Simulation summary

crystal; space group; system; theory; remark; result
gas-phase reaction WBr2 → WBr + Br; -; -; r2SCAN-D4//PBE0-D3(BJ); a ground state's spin is unsure; bond dissociation enthalpy at 298 K 378.2 kJ/mol
rhombohedral Al₂O₃; #167; corundum-type structure, in uniaxial strain normal to (0001), lateral lattice held; r2SCAN; -; "true tensile stress (at 1.2% tensile strain) 5.98 GPa; true tensile stress (at 3% tensile strain) 14.5 GPa; true tensile stress (at 6% tensile strain) 27.7 GPa; true tensile stress (at 9% tensile strain) 39.6 GPa; true tensile stress (at 12% tensile strain) 50.2 GPa"
Si(100)-(2×1):H (one H on each dimer atom) after adsorbing 0.8 HF per nm²; -; 1.18 nm² cell; r2SCAN+rVV10; a rebuilt layer, which a real surface needn't reach; "mean Bader charge (added F bonded to 1 Si) -0.89 e; mean F-Si bond length (added F bonded to 1 Si) 1.609 Å"
4H-SiC; -; Hᵢ–O_{C}, 4H polytype, charge -1, C1 symmetry, local vibrational mode: the 2nd highest of 4, a bend or wag of H across its bonds to Si and Si; r2SCAN; -; "share of the mode's kinetic energy (on the defect's H) 0.93; share of the mode's kinetic energy (on the defect's O) 0.04; angle of the motion from the c axis (for the defect's H) 19 degrees"
gaseous Ni(acac)2; -; acac: acetylacetonate; r2SCAN-D4//PBE0-D3(BJ); "the program warned about an electronic state; a ground state's spin is unsure"; energy of the triplet relative to the broken-symmetry singlet 22.2 kJ/mol
the reaction SiCl2CH3* → SiClCH3* + Cl* on Si-terminated NbSi2(10-12); -; -; rev-vdW-DF2; this method missed its lab check; activation barrier from the adsorbed reactant 0.15 eV
beta-Si₃N₄; -; V_{Si} defect, charge 0, spin 1, about Cs symmetry, nucleus: N with 2 Si at 1.70 to 1.71 Å, with the most spin, mean of 2 alike; PBEsol on HSE06 geometries; -; "isotropic ¹⁴N hyperfine coupling a 9.22 MHz; axial ¹⁴N hyperfine coupling b (A∥ = a + 2b) 13.1 MHz; quadrupole coupling eQVzz/h of ¹⁴N 3.75 MHz; net spin on the atom (in its Voronoi cell) 0.616 electrons"
rocksalt-structured AlN with 33.3% of its cation sites taken by Mg and 16.7% by Ta; -; stress-free, one quasi-random Al24Mg16Ta8N48 cell; PBEsol; the same calculation in HSE06 missed its lab check; calculated band gap (counting any defect levels) 1.05 eV
freestanding (111)-oriented film of R3-phase HfO₂ (5 cation layers thick); -; indexed on a 5.1 × 5.1 × 5.1 Å cell, in-plane lattice relaxed, with areas as cut, bare, faces named by its polarization as cut; PBEsol in Quantum ESPRESSO on r2SCAN+rVV10 geometries; "not checked against measurements; the film left that phase as it relaxed, and what it became depends on the search"; excess energy per surface area (mean of both faces, relative to the crystal) 0.918 J/m²
neutral Ni atom interacting with a neutral Cs atom in vacuum; -; lowest electronic state found; scalar-relativistic r2SCAN; -; highest occupied orbital energy (2.2 Å apart) -2.78 eV
gaseous Se(vinyl)Cl; -; name: chloro(vinyl)selenium; ωB97M-V//ωB97X-D3(BJ); -; "Se 4p share of the orbital emptied by vertical ionization 65 %; C 2p share of the orbital emptied by vertical ionization 25 %; Cl 3p share of the orbital emptied by vertical ionization 10 %; root-mean-square radius of the orbital emptied by vertical ionization 1.9 Å"
gaseous FeCp(NH2)⁺; -; quartet, cation of: amido(cyclopentadienyl)iron; PBE0-D3(BJ)//ωB97X-D3(BJ); a structure keeps a stray imaginary mode; "electronic energy of the doublet relative to the quartet 0.48 eV; electronic energy of the sextet relative to the quartet 0.23 eV"
reaction CHF₂CF₂CHF₂(g) + e⁻ → CHF₂CF₂CF₂⁺(g) + H⁻(g) + e⁻; -; parent molecule: 1,1,2,2,3,3-hexafluoropropane; ωB97M-V//ωB97X-D3(BJ); not checked against measurements; thermochemical threshold energy at 0 K 12.36 eV
the aqueous cleavage of the Si-O bond of Si(OH)2F-OSi(OH)3 (a cluster model of SiO2) by NH2OH (by its O); -; 3 further explicit waters, etchant at 1 mol/L, associative path; ωB97M-V/C-PCM//B3LYP-D4; "this method missed its lab check; in ωB97M-V/SMD it lies below a neighboring minimum, so is no barrier from that side"; Gibbs energy of the second transition state relative to the separated reactants (3 H transfers, 25 °C) 73.1 kJ/mol
single Sr atom on freestanding 1T-SnS₂ monolayer with two S vacancies at nearest sites on opposite faces; -; -; r2SCAN+rVV10; "not checked against measurements; may not be converged; a trap on the path costs more to leave"; barrier to pass through the sheet from where it lands 2.07 eV
Gd_Zr at the 180° domain wall on (100) in polar orthorhombic ZrO₂ (space group Pca2_1); -; with the tetragonal pattern reversed and the polar layers in register, charge -1, defect at (0, 0, 0) of the non-polar parent's cell, one defect per 51 Å² of wall, wall moving with oxygen crossing the cation plane; HSE06 on r2SCAN+rVV10 geometries; not checked against measurements; barrier for the same area of wall without the defect 0.079 eV
Ti-substituted HfO₂ (monoclinic, P21/c) with a Ti cation fraction of 18.8%; -; stress-free, one quasi-random Hf26Ti6O64 cell; r2SCAN+rVV10; -; "effective coordination number of Ti 5.8; mean bond length of Ti 2.001 Å; effective coordination number of Hf 6.7; mean bond length of Hf 2.119 Å; effective coordination number of O 3.4; mean bond length of O 2.097 Å"
amorphous In-Ga-Zn-O (In:Ga:Zn = 1:4:1); -; "O atom (bonded to 3 Ga; 3.74 Å from the defect) at interstitial H (charge +1; as a hydroxyl; nearest metals Ga at 2.3 Å, Zn at 2.5 Å, Ga at 2.5 Å, Ga at 2.5 Å and Zn at 2.8 Å)"; r2SCAN; "not checked against measurements; a learned potential made the glass; without the cell's charged background, about 0.2 eV higher per unit of positive charge; with the core hole its sign may differ"; "initial-state O 1s binding-energy shift (relative to its element's mean in the defect-free film) 0.45 eV; initial-state O 1s binding-energy shift (relative to the same atom without the defect) -0.04 eV"
clean tungsten (110) surface; -; reaction SiH4 → SiH3* + H* (dissociative adsorption), 1.13 nm² cell; rev-vdW-DF2//r2SCAN+rVV10; not checked against measurements; "adsorption energy before reaction (negative if bound) -2.65 eV; reaction energy (from the separated reactants to the product) -2.99 eV"
pair of (001) TiN electrodes separated by amorphous HfO₂ and amorphous SiO₂ (stack enriched in O by 1.7 atoms/nm²); -; "N atom (bonded to 6 Ti at 1.91 to 2.47 Å; 2.2 Å from the defect's centre; 1.8 Å into the electrode from the electrode's outer plane against the amorphous HfO2) at interstitial O (3.2 Å into the electrode from the electrode's outer plane against the amorphous HfO2) in a stack"; PBEsol ΔSCF on r2SCAN geometries; "atoms' shifts narrowly missed their lab check; one small model of the interface"; "core-level N 1s binding-energy shift (relative to the same atom without the defect) -0.67 eV; initial-state part of the N 1s shift (relative to the same atom without the defect) -0.46 eV; final-state (screening) part of the N 1s shift (relative to the same atom without the defect) -0.21 eV"
amorphous In-Ga-Zn-O (In:Ga:Zn = 2:1:1); -; "O atom (bonded to 1 In and 3 Zn; 3.10 Å from the defect) at interstitial H (charge -1; as a hydroxyl; nearest metals Zn at 2.5 Å, Zn at 2.6 Å, In at 2.6 Å, In at 2.8 Å and Ga at 2.8 Å)"; r2SCAN; "such values missed their lab check; a learned potential made the glass; metals trap two of the electrons, and in HSE06 such forms are almost never as stable as charge +1; includes a lasting rearrangement of the glass; the sign means little, as η is near 1"; "quadrupole coupling C_Q of ¹⁷O -1.46 MHz; field-gradient asymmetry η 0.93"
α-V₃S; -; r2SCAN structure; HSE06 + Boltzmann transport with a constant mean free path; the same calculation in r2SCAN missed its lab check; "ordinary weak-field Hall coefficient at 295 K (negative if electron-like) (field along a) -4.72 ×10⁻¹⁰ m³/C; ordinary weak-field Hall coefficient at 295 K (negative if electron-like) (field along c) 10.2 ×10⁻¹⁰ m³/C; ordinary weak-field Hall coefficient at 295 K (negative if electron-like) (averaged over directions) 0.255 ×10⁻¹⁰ m³/C"
porous carbon-doped oxide (SiCOH) with a methyl-to-silicon ratio of 2:3 (Si₂₇C₁₈O₄₅H₅₄ supercell); -; one NH3 molecule, at one cell's bottleneck, centred 1.95 Å from the nearest atom of the undisturbed glass, closest contact H to H 2.35 Å, at the transition state; r2SCAN+rVV10; "the glass is a bond-switching model; what the saddle joins is unconfirmed; one of the path's saddles is unconfirmed, so the barrier may be too low; a lower path may be missing"; "harmonic wavenumber of the guest with the glass held still (highest mode) 3570 cm-1; harmonic wavenumber of the guest with the glass held still (2nd highest mode) 3570 cm-1; harmonic wavenumber of the guest with the glass held still (3rd highest mode) 3450 cm-1; harmonic wavenumber of the guest with the glass held still (4th highest mode) 1650 cm-1; harmonic wavenumber of the guest with the glass held still (5th highest mode) 1640 cm-1; harmonic wavenumber of the guest with the glass held still (6th highest mode) 1030 cm-1"
wurtzite Al₀.₇₅Sc₀.₂₅N alloyed with Ca and Hf at 8.33% and 8.33% of the cation sites, respectively; -; stress-free, one quasi-random Al28Sc12Hf4Ca4N48 cell; r2SCAN; not checked against measurements; "lattice constant a 3.335 Å; lattice constant c 5.041 Å"